r²SCAN+SOC gives Sb at the Ge position (site 3 of 3) in SnSi5Ge6 [P31m] (1 of 18 replaced) (remark: doubtful: it includes the strain energy of another functional's geometry) a substitution energy of 0.88 eV.

WC predicts that Si at the As position (site 2 of 2) in ordered K0.5Na0.5MgAs [Pmm2] (-1.5% biaxial strain in the (100) plane, 1/8 doping) (remark: doubtful: it includes the strain energy of another functional's geometry) has a substitution energy of 2.45 eV.